First-principles data

formula; symmetry; functional; remark; ρ [g/cc]; lab value
SrZrO3; R-3c; DFT-r2SCAN; -; 5.40; SrZrO3 (Pnma): density = 5.48 g/cm³
BaSnSiS4; P21/m; r2SCAN+rVV10; elastically unstable; 3.92; -
Bi2CaF11; Ibam; DFT-r2SCAN; -; 5.01; -
BiMg2MnO6; Cmcm; r2SCAN+U; -; 5.20; -
Cl6Tl2W; I4/mmm; r2SCAN+U+rVV10; -; 5.69; -
InS8Zr5; Cm; DFT-r2SCAN; -; 4.40; -
La2O6TiZn; R-3; DFT-r2SCAN; -; 6.59; -
Au3Ba2Bi4Zn; P-4m2; r2SCAN+rVV10; -; 10.3; -
O4SbV; Pnna; DFT-r2SCAN; elastically unstable; 5.24; O4SbV (P42/mnm): density = 5980 kg/m³
Ba2NdSbO6; R-3; DFT-r2SCAN; -; 6.68; -
F11GaTa2; Ibam; DFT-r2SCAN; -; 4.50; -
Mg3Se4Sn; I-42m; r2SCAN+rVV10; elastically unstable; 3.68; -
SbSnTi4; I4mm; DFT-r2SCAN; -; 6.28; -
MgSr7; Fm-3m; DFT-r2SCAN; -; 2.55; -
Au2LaSb; Pmmn; DFT-r2SCAN; -; 11.2; -
Ni2RhZr2; P4/mbm; DFT-r2SCAN; elastically unstable; 8.60; -
As4IrLa2Pd3; P-4m2; DFT-r2SCAN; -; 9.29; -
Al3CsO20P6; Aea2; DFT-r2SCAN; -; 2.92; -
K3SbS4; I-43m; r2SCAN+rVV10; elastically unstable; 2.72; -
Sr2CaMnO6; Pm; r2SCAN+U; -; 4.54; -
Au2Bi4Ni; R-3m; r2SCAN+rVV10; -; 12.3; -
CrSi2V5; P-4m2; DFT-r2SCAN; -; 6.00; -
Ba5Mg; C2/m; DFT-r2SCAN; -; 3.34; -
CuMn3O8; R-3m; r2SCAN+U+rVV10; -; 4.76; -